Computed values

optB86b-vdW gives potassium blue bronze (K3Mo10O30) a net magnetic moment μ of 0.00 μB/atom. DFT (PBE) predicts that CsCeCdSe3 (Cmcm) (remark: in its own antiferromagnetic order) has a net magnetic moment μ of 0.00 μB/atom.